Crystal; Symmetry; System; Method; Remark; Result; measured
CsCaPO4 (cesium calcium phosphate); P31c; -; r2SCAN+rVV10; -; "ρ_calc 3.38 g/cm³; decomposition energy (negative if stable) 69 meV per atom; E_coh 5.40 eV per atom"; -
ZrCuAu2; Fm-3m; (111) surface; r2SCAN; -; workfunction 4.70 eV; -
ScWReO8 (scandium tungsten rhenium oxide); P3m1; (11-20) face; HSE06, with the vacuum from r2SCAN+rVV10; -; "ionization potential from the HSE06 hybrid functional 8.86 eV; E_vac − E_C (HSE06) 4.28 eV"; -
Al2O3: α-Al2O3 with 4 N added and 2 O removed, in charge state −2, structure f85979; -; -; our DFT code (PBEsol); -; energy relative to the initial configuration -0.71 eV; -
InSbO4 (indium antimonate); I4_1md; -; G₀W₀@r2SCAN; -; calculated E_g^G₀W₀ 2.70 eV; -
LaZrTaO6; P312; -; PBE+D3; -; calculated smallest valence-to-conduction band separation at the same k-point 4.28 eV; -
BP–BAs alloy (40% BAs) doped with Ge to 10^16.8 cm⁻³, grown at 850 °C, anion share 0 and a hydrogen partial pressure of 10^−3 bar, with a post-growth anneal at 575 °C; -; -; VASP (PBEsol with hybrid band edges); in holes, at the solubility limit; log10 of the doping limit per cubic centimeter 17.24; -
polar HfO2 with an O_3c vacancy next to Sn (Δμ(O) = −2 eV); -; -; our DFT code (r2SCAN, Freysoldt); -; "first-electron thermal trap depth below the CBM 2.98 eV; photoionization energy of the first trapped electron 4.36 eV; binding energy E_bind 0.151 eV"; -
15R-zinc sulphide; -; -; HSE06; -; calculated band gap E_g 3.34 eV; ZnS (phase not stated): band gap 3.8 eV (direct)
Hf2Nb3C4 (hafnium niobium carbide); C2/m; -; r2SCAN; -; "ρ_calc 9.76 g/cm³; E_coh 7.77 eV per atom; electronic density of states at the Fermi level N(E_F) 0.32 per eV per atom"; -
InAs–GaAs alloy (47% GaAs) doped with Mg to 10^16.1 cm⁻³, grown at 750 °C, anion share 0.2 and a hydrogen partial pressure of 10^−1 bar, with a post-growth anneal at 400 °C; -; -; VASP (PBEsol); -; "decimal logarithm of the hole number density per cubic centimetre 18.05; acceptor level above the valence band maximum 0.0173 eV; dopant supersaturation -0.892 eV"; -
wurtzite copper hydride; -; -; r2SCAN; -; formation enthalpy 0.12 eV per atom; formation enthalpy 5.1 kcal/mol, or 0.111 eV/atom (298 K)
Si: the Si(001) surface with 1 C, 1 Si, 1 Sn and 2 H added, structure 854b0e; -; -; our DFT code (PBEsol); -; energy relative to the initial configuration -2.40 eV; -
(CH3)2AsH adsorbed on a Si–Ge dimer of the Si(100) surface under −3% strain; -; -; PySCF (PBE-D3); -; "intact-molecule binding energy E_b 1.36 eV; hydrogen transfer barrier ΔE‡ 0.533 eV; BE of the dissociated adsorbate 2.36 eV; energy gain upon dissociation 1.00 eV"; -
HeTi2Ni2Al10; I4/mmm; -; r2SCAN; -; atomic volume 14.5 A^3/atom; -
chalcopyrite cadmium silicon arsenide; I-42d; -; HSE06+D3; -; net spin moment 0.00 μB per atom; -
CsTh4As5; R-3m; -; PBE; -; atomic volume 30.6 A^3/atom; -
TlSbO3; P-31c; -; DD-RSH-CAM; -; calculated band gap energy E_g from DD-RSH-CAM 4.04 eV; -
CsCl-type ThBi; -; -; r2SCAN; -; atomic volume 30.9 A^3/atom; -
intermetallic UAu2In; Fm-3m; -; r2SCAN; -; formation enthalpy -0.48 eV per atom; -
SiC: 4H-SiC with 2 Al and 1 C added, and 3 Si removed, in charge state −2, structure 1c3fd0; -; -; our DFT code (PBEsol); -; energy relative to the initial configuration -0.09 eV; -
YAgSi (yttrium silver silicide); P-62m; (10-11) face; r2SCAN; -; surface energy 1.43 J/m^2; -
Rb3ZnH5 (rubidium zinc hydride); I4/mcm; -; r2SCAN; -; net spin moment 0.00 μB per atom; -
+1% strained Ir3Sn/Ir(111) surface at 100 °C; -; -; VASP (RPBE); -; "lowest second-layer exchange energy 0.93 eV; energy of adsorption of CO on the surface -1.41 eV; C–O stretching mode of atop-bound CO 2039 cm-1; surface coverage of adsorbed CO 0.43 ML"; -